Simulation summary

## ordered BeTe$_{0.5}$Se$_{0.5}$ (Cmmm)
PET-MAD-S 1.6 (machine-learned potential) results
transverse speed of sound in a polycrystal: 2.720 km/s
elastic Debye temperature: 327.6 K